Calculated properties

## O vacancy with added F near the amorphous Al2O3/amorphous In3GaZn2O8 interface, 5.2 Å deep in a-Al2O3, measured from interface 1
DFT-r2SCAN results
remark: one site in one model; shallow levels aren't counted
stable charge state across the a-In3GaZn2O8 band gap: 1 e

## interstitial hydrogen near the interface between amorphous HfO2 and the underlying amorphous In3GaZn2O8, z = 3.6 Å into a-In3GaZn2O8 (z = 0 at interface 2), nearest bonded atoms 1 O at q = +1 and 1 In at q = -1
DFT-HSE06 results
remark: one site in one model; shallow levels aren't counted
stable charge state across the a-In3GaZn2O8 band gap: 1 e